DFT results

When the Cu2CdGeTe2Se2(111) surface (Fmm2) (outermost layer half a layer of Se, subsurface Cu and, on the other side, outermost layer half a layer of Se, subsurface Cd) is calculated with r²SCAN+rVV10, the surface energy γ̄ (mean of top and bottom surfaces) is 0.62 J/m^2 and the mean surface stress (fxx + fyy)/2 (tension positive) is 0.3 N/m.
When the La2MgO4(010) surface (Cmce) (outermost layer O, subsurface La) is calculated with r²SCAN, the azimuthally averaged tensile surface stress is 2.0 N/m.
When TlOBr (Pmmn) is calculated with r²SCAN+rVV10, the atomic volume is 23 Å^3/atom.
We ran HSE on antisite Sb on the Ga sublattice in GaAlSb2 (I-42d) and found that its (2+/+) double donor level above the valence band is 0.45 eV, its (2+/+) double donor level below the conduction band is 0.97 eV, its (+/0) donor level above the valence band is 0.84 eV and its donor ionization energy (+/0) is 0.58 eV.
When a Eu atom occupying a Sn lattice site in 4H-stannic sulfide is calculated with r²SCAN+rVV10 with HSE06 band edges, the no. of unpaired electrons for defect charge +1 is 4, the no. of unpaired electrons for defect charge 0 is 5 and the no. of unpaired electrons for defect charge -1 is 6.
When a Sm atom occupying a Cu lattice site in KCuZrSe3 (Cmcm) (in the growth that favours it most) is calculated with r²SCAN with HSE06 band edges (remark: further charges may be stable), the ΔEf(q = +2) with the Fermi energy at the VBM is 1.42 eV.
We ran r²SCAN+rVV10 with HSE06 band edges on a N atom occupying an O lattice site in Sr4As2O (I4/mmm) (remark: further charges may be stable) and found that its no. of unpaired electrons for defect charge 0 is 1 and its no. of unpaired electrons for defect charge -1 is 0.00.
We ran r²SCAN on a dilute Mn solute in Ni2HfSb (P63/mmc) (remark: it replaces Hf) and found that its ΔH_soln (at solute saturation) is 0.73 eV, its volume difference relative to the pure host is -1.9 Å³ per solute atom and its magnetic moment of the solute atom is 4.2 μB.
We ran r²SCAN with HSE06 band edges on antisite Sn on the Zn sublattice in Zn2Sn2AsP3 (C2) and found that its emission bandwidth at 300 K for hole capture by a center of charge +1 is 0.31 eV.
We ran r²SCAN on a neutral vacancy on the W sublattice in TaW3 (Immm) (site 2c at 0.5 0.5 0, W-rich) and found that its formation energy of the unrelaxed defect is 4.29 eV and its change in net magnetic moment is 0.0 μB.
When the fcc caesium(110) surface (outermost layer Cs, subsurface Cs) is calculated with r²SCAN, the surface energy per unit area is 0.1 J/m^2.
We ran HSE on an Al atom occupying a Ti lattice site in Sr4Zr3TiO12 (P-1) and found that its (+/−) transition level above the valence band is 0.93 eV and its (+/−) transition level below the conduction band is 3.31 eV.
We ran CCSD(T) embedded in RPA+ on K_i diffusion in germanium(IV) oxide (α-quartz, q = +1) (remark: this method missed its lab check) and found that its Em along [0 0 1] is 0.25 eV.
We ran HSE on a vacancy on the Mg sublattice in Mg2Si2AsP3 (C2) (remark: further charges may be stable) and found that its (−/2−) double acceptor level above the valence band is 0.96 eV and its (−/2−) double acceptor level below the conduction band is 0.97 eV.
We ran DD-RSH-CAM on Si on Ga's site in chalcopyrite CuGaSe2 (I-42d) (remark: further charges may be stable) and found that its (+/0) donor level above the valence band is 2.00 eV and its donor ionization energy (+/0) is 0.01 eV.
We ran r²SCAN+rVV10 on the antifluorite dipotassium telluride(110) surface (outermost layer half a layer of K2Te, subsurface K2Te) and found that its energy of occupied surface states above the valence band maximum is 0.58 eV and its azimuthally averaged tensile surface stress is 0.1 N/m.
We ran HSE on the (001) surface of CaBiO2F (P21/m) (ending in Bi over O, from the bulk band edges) and found that its ionization energy is 5.0 eV.
When interstitial H in IrSbP (P2_1/c) is calculated with HSE (remark: further charges may be stable), the (+/−) transition level above the valence band is 1.04 eV and the (+/−) transition level below the conduction band is 0.42 eV.
When the BaV3O8(102) surface (P-1) (outermost layer half a layer of O, subsurface O) is calculated with r²SCAN+U, the magnetization integrated within the sphere around each topmost V atom is 0.01 μB.
When a neutral vacancy on the Ca sublattice in CaMn2Ge2 (I4/mmm) (Ca-rich) is calculated with r²SCAN, the E_f is 3.3 eV.
We ran r²SCAN with HSE06 band edges on interstitial Ru in elemental silicon (in the growth that favours it most) and found that its ΔEf(q = +2) with the Fermi energy at the VBM is 3.09 eV, its ΔEf(q = +1) with the Fermi energy at the VBM is 3.04 eV, its ΔEf(q = 0) with the Fermi energy at the VBM is 3.31 eV, its ΔEf(q = -1) with the Fermi energy at the VBM is 4.38 eV and its ΔEf(q = -2) with the Fermi energy at the VBM is 5.84 eV.
We ran r²SCAN+rVV10 with HSE06 band edges on interstitial Al in AlSb (F-43m) (in the growth that favours it most) and found that its ΔEf(q = +3) with the Fermi energy at the VBM is 2.24 eV, its ΔEf(q = +1) with the Fermi energy at the VBM is 1.29 eV, its ΔEf(q = 0) with the Fermi energy at the VBM is 2.89 eV and its ΔEf(q = -1) with the Fermi energy at the VBM is 4.77 eV.
We ran r²SCAN+rVV10 on the (111) surface of C12H8Hg2I4N6 (P-1) (ending in 2 H over H, C2N2 (out of C2N2I) and CN, from the bulk band edges) and found that its ionization energy is 5.8 eV.
We ran HSE on a N atom occupying an O lattice site in silver(I) metaphosphate (P2_1/c) (site 4e at 0.43 0.63 0.29) (remark: further charges may be stable) and found that its acceptor ionization energy (0/−) is 0.79 eV and its (0/−) acceptor level below the conduction band is 3.03 eV.